First-principles data

Calculations on bis(ethylcyclopentadienyl)ruthenium adsorbed on a full inhibitor layer of (dimethylamino)trimethylsilane (bound by SiMe3(NMe2) → SiC3H9* + C2H6N*; 1.1 per nm²), less one molecule per cell, on Mo(110) with a (2×1) array of threefold-coordinated O adatoms at a coverage of 0.5 ML (1.82 nm² of surface per supercell) with transition-state theory on rev-vdW-DF2//r2SCAN+rVV10 (remark: not checked against measurements; with estimated vibrations) yield a Arrhenius activation energy of molecular desorption (250 °C) of 0.87 eV, a log10 of the rate constant of molecular desorption in s⁻¹ (150 °C) of 7.9, a log10 of the rate constant of molecular desorption in s⁻¹ (250 °C) of 9.9 and a log10 of the rate constant of molecular desorption in s⁻¹ (350 °C) of 11.2. With transition-state theory on r2SCAN+rVV10, we obtain for dicarbonyl(cyclopentadienyl)cobalt adsorbed on a full inhibitor layer of (dimethylamino)trimethylsilane (bound by SiMe3(NMe2) → SiC5H14N* + ½ H2; 2.0 per nm²), less one molecule per cell, on bare Co(0001) (1.47 nm² cell) (remark: not checked against measurements; with estimated vibrations) a Arrhenius activation energy of molecular desorption (250 °C) of 2.82 eV, a log10 of the prefactor of molecular desorption in s⁻¹ (250 °C) of 18.7, a log10 of the rate constant of molecular desorption in s⁻¹ (150 °C) of -15.0, a log10 of the rate constant of molecular desorption in s⁻¹ (250 °C) of -8.5 and a log10 of the rate constant of molecular desorption in s⁻¹ (350 °C) of -4.2. Calculations on bis(1-dimethylamino-2-propoxo)nickel adsorbed on a full inhibitor layer of (dimethylamino)trimethylsilane (bound by SiMe3(NMe2) + H* → SiC3H9* + C2H7N; 2.8 per nm²), less one molecule per cell, on a-SiO2 slab with 4.1 surface OH per nm² (1.45 nm² of surface per supercell) with transition-state theory on ωB97M-V//r2SCAN+rVV10 (remark: not checked against measurements; one patch of a glass that a learned potential made; the slab has a lower form; with estimated vibrations) yield a Arrhenius activation energy of molecular desorption (250 °C) of 0.94 eV, a log10 of the rate constant of molecular desorption in s⁻¹ (150 °C) of 7.7, a log10 of the rate constant of molecular desorption in s⁻¹ (250 °C) of 9.9 and a log10 of the rate constant of molecular desorption in s⁻¹ (350 °C) of 11.3. With transition-state theory on ωB97M-V//r2SCAN+rVV10, we obtain for HfCl4 adsorbed on a full inhibitor layer of aniline (bound by aniline + OH* → C6H6N* + H2O; 4.6 per nm²), less one molecule per cell, on hydroxylated (-111) surface of monoclinic HfO2 with terminal and bridging OH coverages of 2.3 and 2.3 nm⁻², respectively (1.31 nm² of surface per supercell) (remark: not checked against measurements; with estimated vibrations) a Arrhenius activation energy of molecular desorption (250 °C) of 0.67 eV, a log10 of the rate constant of molecular desorption in s⁻¹ (150 °C) of 10.4, a log10 of the rate constant of molecular desorption in s⁻¹ (250 °C) of 11.9 and a log10 of the rate constant of molecular desorption in s⁻¹ (350 °C) of 13.0. Calculations on bis(ethylcyclopentadienyl)ruthenium adsorbed on a full inhibitor layer of thiophene (bound by thiophene → C4H3S* + ½ H2; 4.7 per nm²) on bare Cu(111) slab (1.48 nm² of surface per supercell) with transition-state theory on r2SCAN+rVV10 (remark: not checked against measurements; with estimated vibrations) yield a Arrhenius activation energy of molecular desorption (250 °C) of 0.72 eV, a log10 of the prefactor of molecular desorption in s⁻¹ (250 °C) of 18.2, a log10 of the rate constant of molecular desorption in s⁻¹ (150 °C) of 9.6, a log10 of the rate constant of molecular desorption in s⁻¹ (250 °C) of 11.3 and a log10 of the rate constant of molecular desorption in s⁻¹ (350 °C) of 12.4. With transition-state theory on rev-vdW-DF2//r2SCAN+rVV10, we obtain for tricarbonyl(1,3-cyclohexadiene)ruthenium adsorbed on clean distorted cubic-phase TaN(100) (1.54 nm² of surface per supercell) (remark: not checked against measurements; a structure isn't fully relaxed; its electronic state is in doubt; the ideal slab's distortion is peculiar to this cell) a Arrhenius activation energy of molecular desorption (250 °C) of 2.73 eV, a log10 of the rate constant of molecular desorption in s⁻¹ (150 °C) of -10.6, a log10 of the rate constant of molecular desorption in s⁻¹ (250 °C) of -4.3, a log10 of the rate constant of molecular desorption in s⁻¹ (350 °C) of -0.1 and a log10 of the rate constant of molecular desorption in s⁻¹ (450 °C) of 2.9. With transition-state theory on r2SCAN+rVV10, we obtain for MoOCl4 adsorbed on bare Rh(111) slab (0.99 nm² of surface per supercell) (remark: a lower, reacted state exists; r2SCAN+rVV10's magnetism here may be an artefact) a Arrhenius activation energy of molecular desorption (250 °C) of 3.97 eV, a log10 of the prefactor of molecular desorption in s⁻¹ (250 °C) of 17.1, a log10 of the rate constant of molecular desorption in s⁻¹ (150 °C) of -30.2, a log10 of the rate constant of molecular desorption in s⁻¹ (250 °C) of -21.1, a log10 of the rate constant of molecular desorption in s⁻¹ (350 °C) of -15.0 and a log10 of the rate constant of molecular desorption in s⁻¹ (450 °C) of -10.6. Calculations on HfCl4 adsorbed on a full inhibitor layer of aniline (bound by aniline → C6H6N* + H*; 1.7 per nm²), less one molecule per cell, on clean RuO2(110) surface (1.18 nm² of surface per supercell) with transition-state theory on r2SCAN+rVV10 (remark: not checked against measurements; r2SCAN+rVV10's magnetism here may be an artefact; with estimated vibrations) yield a Arrhenius activation energy of molecular desorption (250 °C) of 3.33 eV, a log10 of the prefactor of molecular desorption in s⁻¹ (250 °C) of 18.3, a log10 of the rate constant of molecular desorption in s⁻¹ (150 °C) of -21.4, a log10 of the rate constant of molecular desorption in s⁻¹ (250 °C) of -13.8 and a log10 of the rate constant of molecular desorption in s⁻¹ (350 °C) of -8.7. Calculations on tetrakis(dimethylamido)hafnium adsorbed on a full inhibitor layer of phenylphosphonic acid (bound by PhPO3H2 → PC6H6O3* + ½ H2; 2.0 per nm²) on bare W(110) slab (1.48 nm² of surface per supercell) with transition-state theory on rev-vdW-DF2//r2SCAN+rVV10 (remark: not checked against measurements; with estimated vibrations) yield a Arrhenius activation energy of molecular desorption (250 °C) of 0.72 eV, a log10 of the rate constant of molecular desorption in s⁻¹ (150 °C) of 10.5 and a log10 of the rate constant of molecular desorption in s⁻¹ (250 °C) of 12.2. Calculations on bis(hexafluoroacetylacetonato)copper adsorbed on a full inhibitor layer of aniline (bound by aniline → C6H6N* + ½ H2; 1.9 per nm²) on bare Ru(0001) slab (1.57 nm² of surface per supercell) with transition-state theory on rev-vdW-DF2//r2SCAN+rVV10 (remark: not checked against measurements; with estimated vibrations) yield a Arrhenius activation energy of molecular desorption (250 °C) of 2.16 eV, a log10 of the rate constant of molecular desorption in s⁻¹ (150 °C) of -4.4, a log10 of the rate constant of molecular desorption in s⁻¹ (250 °C) of 0.6 and a log10 of the rate constant of molecular desorption in s⁻¹ (350 °C) of 3.9. With transition-state theory on optB88-vdW//r2SCAN+rVV10, we obtain for H2 adsorbed on amorphous Al2O3 surface with an OH density of 7.2 nm⁻² and chemisorbed O-Ru(C6H6)(chd·H)* formed when Ru(C6H6)(chd) reacts at O-H* with H transferred to the chd ligand (1.11 nm² of surface per supercell) (remark: not checked against measurements; one patch of a glass that a learned potential made; the slab has a lower form) a Arrhenius activation energy of molecular desorption (250 °C) of 0.06 eV, a log10 of the rate constant of molecular desorption in s⁻¹ (150 °C) of 12.4, a log10 of the rate constant of molecular desorption in s⁻¹ (250 °C) of 12.6, a log10 of the rate constant of molecular desorption in s⁻¹ (350 °C) of 12.7 and a log10 of the rate constant of molecular desorption in s⁻¹ (450 °C) of 12.7. With transition-state theory on r2SCAN+rVV10, we obtain for RuO4 adsorbed on GaN(0001), with OH on three in four of the top Ga atoms and H2O on the rest (1.05 nm² cell) (remark: not checked against measurements; the polar slab has an unscreened field; the slab has a lower form) a Arrhenius activation energy of molecular desorption (250 °C) of 0.36 eV, a log10 of the prefactor of molecular desorption in s⁻¹ (250 °C) of 15.4, a log10 of the rate constant of molecular desorption in s⁻¹ (150 °C) of 11.2, a log10 of the rate constant of molecular desorption in s⁻¹ (250 °C) of 12.0, a log10 of the rate constant of molecular desorption in s⁻¹ (350 °C) of 12.5 and a log10 of the rate constant of molecular desorption in s⁻¹ (450 °C) of 12.9. Calculations on MoO2Cl2 adsorbed on a full inhibitor layer of butanethiol (bound by BuSH → C4H9S* + ½ H2; 6.5 per nm²) on clean NiAl(110) surface (0.92 nm² of surface per supercell) with transition-state theory on r2SCAN+rVV10 (remark: not checked against measurements; with estimated vibrations) yield a Arrhenius activation energy of molecular desorption (400 °C) of 0.47 eV, a log10 of the prefactor of molecular desorption in s⁻¹ (400 °C) of 16.4, a log10 of the rate constant of molecular desorption in s⁻¹ (250 °C) of 11.8 and a log10 of the rate constant of molecular desorption in s⁻¹ (400 °C) of 12.9. With transition-state theory on optB88-vdW//r2SCAN+rVV10, we obtain for MoCl5 adsorbed on a full inhibitor layer of pentanenitrile (bound by BuCN → C5H8N* + ½ H2; 2.8 per nm²) on bare TiN(100) (1.78 nm² cell) (remark: not checked against measurements; with estimated vibrations) a Arrhenius activation energy of molecular desorption (400 °C) of 3.15 eV, a log10 of the rate constant of molecular desorption in s⁻¹ (250 °C) of -11.1, a log10 of the rate constant of molecular desorption in s⁻¹ (400 °C) of -4.3 and a log10 of the rate constant of molecular desorption in s⁻¹ (550 °C) of 0.0. Calculations on MoCl5 adsorbed on Ge(100)-(2×1), with one H on each dimer atom (1.28 nm² cell) with transition-state theory on optB88-vdW//r2SCAN+rVV10 (remark: not checked against measurements; an electron probably moves on adsorption) yield a Arrhenius activation energy of molecular desorption (250 °C) of 0.96 eV, a log10 of the rate constant of molecular desorption in s⁻¹ (150 °C) of 5.4, a log10 of the rate constant of molecular desorption in s⁻¹ (250 °C) of 7.6, a log10 of the rate constant of molecular desorption in s⁻¹ (350 °C) of 9.1 and a log10 of the rate constant of molecular desorption in s⁻¹ (450 °C) of 10.1. Calculations on H2 adsorbed on β-Si3N4(0001) with 6.0 OH and 6.0 NH per nm², carrying the product of O-H* + RuCp2 → O-Ru(C5H5)* + CpH (1.50 nm² of surface per supercell) with transition-state theory on r2SCAN+rVV10 (remark: not checked against measurements; the slab has a lower form) yield a Arrhenius activation energy of molecular desorption (250 °C) of 0.47 eV, a log10 of the prefactor of molecular desorption in s⁻¹ (250 °C) of 15.3, a log10 of the rate constant of molecular desorption in s⁻¹ (150 °C) of 9.6, a log10 of the rate constant of molecular desorption in s⁻¹ (250 °C) of 10.7, a log10 of the rate constant of molecular desorption in s⁻¹ (350 °C) of 11.4 and a log10 of the rate constant of molecular desorption in s⁻¹ (450 °C) of 12.0. Calculations on H2 adsorbed on amorphous MoO3 with 4.1 OH per nm² (a model of molybdenum's native oxide), carrying the product of O-H* + Ru(tmm)(CO)3 → O-Ru(CO)3(tmm·H)* (1.46 nm² of surface per supercell) with transition-state theory on rev-vdW-DF2//r2SCAN+rVV10 (remark: not checked against measurements; one patch of a glass that a learned potential made) yield a Arrhenius activation energy of molecular desorption (250 °C) of 0.13 eV, a log10 of the rate constant of molecular desorption in s⁻¹ (150 °C) of 10.9, a log10 of the rate constant of molecular desorption in s⁻¹ (250 °C) of 11.2, a log10 of the rate constant of molecular desorption in s⁻¹ (350 °C) of 11.4 and a log10 of the rate constant of molecular desorption in s⁻¹ (450 °C) of 11.5. Calculations on MoCl5 adsorbed on a full inhibitor layer of ethanol (bound by EtOH + OH* → C2H5O* + H2O; 3.4 per nm²), less one molecule per cell, on native oxide of tungsten, modeled as amorphous WO3 with 4.1 OH per nm² (1.46 nm² of surface per supercell) with transition-state theory on rev-vdW-DF2//r2SCAN+rVV10 (remark: not checked against measurements; one patch of a glass that a learned potential made; with estimated vibrations) yield a Arrhenius activation energy of molecular desorption (400 °C) of 0.80 eV, a log10 of the rate constant of molecular desorption in s⁻¹ (250 °C) of 10.0, a log10 of the rate constant of molecular desorption in s⁻¹ (400 °C) of 11.7 and a log10 of the rate constant of molecular desorption in s⁻¹ (550 °C) of 12.8. With transition-state theory on r2SCAN+rVV10, we obtain for MoOCl4 adsorbed on Si(100)-(2×1):OH,H (one pair per dimer, OH confined to one side of the dimer row) (1.18 nm² of surface per supercell) (remark: not checked against measurements; an electron probably moves on adsorption) a Arrhenius activation energy of molecular desorption (250 °C) of 1.20 eV, a log10 of the prefactor of molecular desorption in s⁻¹ (250 °C) of 17.0, a log10 of the rate constant of molecular desorption in s⁻¹ (150 °C) of 2.7, a log10 of the rate constant of molecular desorption in s⁻¹ (250 °C) of 5.4, a log10 of the rate constant of molecular desorption in s⁻¹ (350 °C) of 7.3 and a log10 of the rate constant of molecular desorption in s⁻¹ (450 °C) of 8.6. Calculations on H2 adsorbed on amorphous Ta2O5 (4.7 OH·nm⁻²) following chemisorption of Ru(chd)(CO)3 as Ru(chd)(CO)2* + CO (1.27 nm² of surface per supercell) with transition-state theory on HSE06-D3(BJ)//r2SCAN+rVV10 (remark: not checked against measurements; one patch of a glass that a learned potential made; the precursor's own reaction is doubtful; the slab has a lower form) yield a Arrhenius activation energy of molecular desorption (250 °C) of 0.03 eV, a log10 of the rate constant of molecular desorption in s⁻¹ (150 °C) of 12.3, a log10 of the rate constant of molecular desorption in s⁻¹ (250 °C) of 12.4, a log10 of the rate constant of molecular desorption in s⁻¹ (350 °C) of 12.5 and a log10 of the rate constant of molecular desorption in s⁻¹ (450 °C) of 12.5. Calculations on (dimethylamino)trimethylsilane adsorbed on bare Ta(110) slab (1.23 nm² of surface per supercell) with transition-state theory on r2SCAN+rVV10 yield a Arrhenius activation energy of molecular desorption (250 °C) of 1.15 eV, a log10 of the prefactor of molecular desorption in s⁻¹ (250 °C) of 18.4, a log10 of the rate constant of molecular desorption in s⁻¹ (150 °C) of 4.7, a log10 of the rate constant of molecular desorption in s⁻¹ (250 °C) of 7.3, a log10 of the rate constant of molecular desorption in s⁻¹ (350 °C) of 9.1 and a log10 of the rate constant of molecular desorption in s⁻¹ (450 °C) of 10.3. With transition-state theory on optB88-vdW//r2SCAN+rVV10, we obtain for H2 adsorbed on a full inhibitor layer of acetylacetone (enol) (bound by Hacac → C5H7O2* + H*; 2.6 per nm²) on clean (001) surface of C54-TiSi2 (1.57 nm² of surface per supercell) (remark: r2SCAN+rVV10 missed its lab check on layers' densities and losses; the slab has a lower form) a Arrhenius activation energy of molecular desorption (250 °C) of 0.00 eV, a log10 of the rate constant of molecular desorption in s⁻¹ (150 °C) of 11.8, a log10 of the rate constant of molecular desorption in s⁻¹ (250 °C) of 11.9, a log10 of the rate constant of molecular desorption in s⁻¹ (350 °C) of 11.9 and a log10 of the rate constant of molecular desorption in s⁻¹ (450 °C) of 11.8.